First-principles data

We ran GGA-PBEsol on a germanium-on-aluminum substitution (site 1 of 3) in NiAl₅ [No. 12] (+4.5% (001) biaxial strain ({111} of the parent cubic lattice), 20% Ge-doped) and found that its lattice constant a is 4.926 Å, its lattice constant b is 8.696 Å, its lattice constant c is 4.608 Å, its mean distance from the doped site to its 12 nearest neighbours is 2.823 Å and its change in volume per atom is 0.298 %.
We ran GGA-PBE on a selenium-on-phosphorus substitution in BaAl₂P₂ [No. 194] (substitution level 1/12) and found that its lattice constant a is 3.971 Å, its lattice constant c is 18.00 Å, its mean distance from the doped site to its 3 nearest neighbours is 2.643 Å and its change in volume per atom is 0.447 %.
We ran GGA-PBE on In₄As₃Sb [No. 38] and found that its lattice constant a is 4.457 Å, its lattice constant b is 8.921 Å and its lattice constant c is 12.61 Å.
When a tin-on-phosphorus substitution in lithium zinc thiophosphate (LiZnPS₄) [No. 82] (substitution level 1/5) is calculated with r²SCAN, the lattice constant a is 5.729 Å, the lattice constant c is 9.282 Å, the mean distance from the doped site to its 4 nearest neighbours is 2.383 Å and the change in volume per atom is 2.359 %.
We ran GGA-PBEsol on a gallium-on-silicon substitution in SiGe [No. 36] (doped with 25% gallium and biaxially strained by +2.4% in the (10-10) plane) and found that its lattice constant a is 4.007 Å, its lattice constant b is 6.731 Å, its lattice constant c is 6.618 Å, its mean distance from the doped site to its 4 nearest neighbours is 2.473 Å and its change in volume per atom is 0.347 %.
When In substituting for Pb (site 1 of 2) in Pb4SnSe5 [I4/mmm] (25% In) is calculated with GGA-PBEsol, the lattice constant a is 4.256 Å, the lattice constant c is 30.12 Å, the mean distance from the doped site to its 6 nearest neighbours is 2.978 Å and the change in volume per atom is -2.469 %.
When silver(I) sulfide (Ag₂S) [No. 63] is calculated with r²SCAN, the lattice constant a is 4.744 Å, the lattice constant b is 6.989 Å, the lattice constant c is 7.397 Å, the density is 6.712 g/cm³, the mean distance to the nearest neighbour is 2.443 Å and the shortest distance between two atoms is 2.414 Å. When Ag2S (α, monoclinic, P21/c) is measured, the density is 7.26 g/cm³ (X-ray).
We ran GGA-PBE on Zr2Ti3N5 [C2/m] and found that its lattice constant a is 10.33 Å, its lattice constant b is 3.106 Å, its lattice constant c is 7.632 Å, its density is 6.171 g/cm³, its mean distance to the nearest neighbour is 2.143 Å and its β of the conventional cell is 119.5 °.